Computed values

1. tungstenite (WS2) in P63/mmc, C at the S position paired with N at the S position, 2H polytype, at the measured lattice, charge -1, atom: C with 1 N at 1.68 Å and 3 W at 2.03 Å, part of the defect: r2SCAN QTAIM atomic charge of C in the ground state -0.78 e